formula & space group & method & ΔH$_{f}$ [eV/atom] \\
\hline
CuGe$_{3}$P$_{4}$ & Pmn2$_{1}$, no. 31 & DFT (r2SCAN) & -0.05 \\
Ba$_{3}$InO & Pm$\bar{3}$m, no. 221 & r2SCAN+rVV10 & -1.44 \\
Ti$_{2}$VAl$_{2}$ & Amm2, no. 38 & DFT (r2SCAN) & -0.30 \\
Zr5TaSb2 & I4/mcm & DFT (r2SCAN) & -0.54 \\
tetragonal Al$_{2}$CrCu$_{4}$Ti & P4/mmm, No. 123 & DFT (r2SCAN) & -0.20 \\
Ti$_{2}$PtAs$_{2}$ & P6$_{3}$/mmc, no. 194 & DFT (r2SCAN) & -0.72 \\
RhZr$_{2}$Te$_{4}$ & C2/m, no. 12 & r2SCAN+rVV10 & -0.89 \\
Zn2InTeO6 & C2/c & DFT (r2SCAN) & -1.42 \\
TiNi$_{5}$Ge & P4/mmm, no. 123 & DFT (r2SCAN) & -0.33 \\
C$_{34}$H$_{28}$S$_{2}$ & P$\bar{1}$, no. 2 & r2SCAN+rVV10 & 0.01 \\
LaAlF6 & R-3m & DFT (r2SCAN) & -4.15 \\
Pt$_{2}$TiGa & I4/mmm, no. 139 & DFT (r2SCAN) & -0.86 \\
Rb2CaNiCl6 & R-3m & r2SCAN+U+rVV10 & -2.04 \\
PbCo(SeO$_{3}$)$_{2}$ & Pna2$_{1}$, no. 33 & r2SCAN+U & -1.17 \\
K$_{4}$BaU$_{3}$O$_{12}$ & Im$\bar{3}$m, no. 229 & DFT (r2SCAN) & -3.00 \\
WCoP & P2$_{1}$/m, no. 11 & DFT (r2SCAN) & -0.35 \\
MgFeIn$_{4}$ & Pmma, no. 51 & DFT (r2SCAN) & 0.06 \\
BaCuSb3 & Cmcm & r2SCAN+rVV10 & -0.49 \\
Ir$_{4}$Si$_{5}$ & P$\bar{4}$c2, no. 116 & DFT (r2SCAN) & -0.68 \\
RbTl$_{4}$Np$_{3}$O$_{12}$ & Im$\bar{3}$m, no. 229 & DFT (r2SCAN) & -2.24 \\
La2Ir2Ga & C2/c & DFT (r2SCAN) & -0.85 \\
LiCeNp2Se4 & P2/m & DFT (r2SCAN) & -1.86 \\
MnFePd14 & P4/mmm & DFT (r2SCAN) & -0.15 \\
ZrTi$_{3}$Ru$_{4}$ & Pmmm, no. 47 & DFT (r2SCAN) & -0.77 \\